Calculated properties

Q: What does transition-state theory on optB88-vdW//r2SCAN+rVV10 give for H2O adsorbed on a full inhibitor layer of acetic acid (bound by AcOH + OH* → C2H3O2* + H2O; 4.1 per nm²) on OH-terminated amorphous TiO₂ (4.1 OH nm⁻²) (10 Pa gas pressure, 1.46 nm² cell) (remark: r2SCAN+rVV10 missed its lab check on layers' densities and losses; includes a rearrangement of the surface; one patch of a glass that a learned potential made)?
A: The lg θeq for molecular adsorption at 250 °C, with no reactions considered is -6.6.

Q: What does RPBE give for an ordered alloy with As on 1 of 8 Si sites in Si [Fd-3m] (neutral Si7As cell of symmetry P-43m, in shear on (111) along [11-2], other stresses relaxed) (remark: not checked against measurements; another distortion may set in much earlier; earlier instabilities weren't tested)?
A: The ideal shear strength (first maximum of the true stress) is 6.34 GPa, the engineering shear strain at peak shear stress is 35 % and the change in ideal shear strength relative to the pure host is -18.8 %.

Task: estimate the DFT (LDA) result for zinc blende GaN with B on 25% of the cation sites (stress-free, one quasi-random Ga36B12N48 cell) (remark: the same calculation in HSE06 missed its lab check).
Answer: calculated bandgap (counting any defect levels) 2.75 eV

Q: What does ωB97M-V//ωB97X-D3(BJ) give for the gas-phase dissociation IrCp(CO)(NMe3)⁻ (in loosely held pieces) → IrCp(CO)⁻ + NMe3 (remark: not checked against measurements)?
A: The dissociation energy at 0 K is 0.31 eV.

Task: estimate the DFT-r2SCAN result for an In atom (bonded to 4 O; to 5 O without the defect; 2.25 Å from the defect) at an O vacancy holding two H (charge +2; as one H on metal and a hydroxyl; the missing O was bonded to 2 In and 1 Ga; nearest metals Ga at 1.9 Å, In at 2.3 Å, In at 2.3 Å, Ga at 3.6 Å and In at 3.7 Å) in indium gallium oxide (amorphous, 1 In per 1 Ga) (remark: such values missed their lab check, which had only other elements; a learned potential made the glass).
Answer: QCC C_Q for In-115 -239 MHz and EFG tensor asymmetry 0.37

Q: What does r2SCAN+rVV10 give for an F atom (bonded to Mo, and to Al of the surface; F-Mo 2.21 Å, F-surface Al 1.78 Å; one of 2 alike) of intact adsorbed MoF6 on bare NiAl(110) (coverage 1.08 per nm²) (remark: partly dissociated, with a bond stretched by over 18%)?
A: The Δz above the uppermost heavy atom of the adsorbate-free surface is 1.8 Å.

Task: estimate the rev-vdW-DF2 result for Pt(111) with adsorbed cyclo-C(CH₂)CCHCHCH (remark: this method missed its lab check).
Answer: formation energy (reference species: CH₄(g), H₂(g)) 5.77 eV

Q: What does r2SCAN+rVV10 on rescaled r2SCAN geometries give for a neutral Nb vacancy in NbAl3 [I4/mmm] (removed Nb referred to the pure element) (remark: not checked against measurements)?
A: The E_f is 2.84 eV.

Q: What does ωB97M-V//r2SCAN+rVV10 give for the reaction N-H* + SiH3Cl → N-SiH3* + HCl on amorphous Si3N4 with 4.3 NH2 and 4.3 NH per nm² (1.16 nm² cell) (remark: r2SCAN+rVV10 missed its lab check on barriers; its edge-sharing tetrahedra may be unusually reactive; one patch of a glass that a learned potential made; the slab has a lower form)?
A: The activation barrier from the adsorbed state is 0.70 eV and the ΔETS (vs. separated reactants) is -0.19 eV.

Q: What does rev-vdW-DF2 give for WO₂Br₂(a) → WO₂Br(a) + Br(a) on the W(110) facet (remark: this method missed its lab check; a bond is so stretched that an adsorbate may be little more than its pieces)?
A: The activation barrier relative to the adsorbed reactant is 0.36 eV.

Task: estimate the ωB97X-D3(BJ) result for gaseous Co(acac)⁻ (quartet, anion of: (acetylacetonato)cobalt).
Answer: net Hirshfeld charge on the Co atom -0.45 e, Hirshfeld fragment charge q(acac) -0.55 e, Hirshfeld spin population ρ_spin(Co) 2.89 and Hirshfeld spin population on the acetylacetonato ligand 0.11

Q: What does DFT-r2SCAN give for an In atom (bonded to 5 O; 3.23 Å from the defect) at an O vacancy (charge +2; the missing O was bonded to 1 In, 1 Ga and 1 Zn; nearest metals In at 2.2 Å, Ga at 2.4 Å, Zn at 2.7 Å, Zn at 2.8 Å and In at 3.2 Å) in amorphous InGaZnO4 (remark: such values missed their lab check, which had only other elements; a learned potential made the glass)?
A: The QCC C_Q for In-115 is -225 MHz and the EFG tensor asymmetry is 0.64.